monoclinic VIr2 (C2/m) by r²SCAN => density of states within about 0.4 eV of the Fermi energy 0.878 states/eV per atom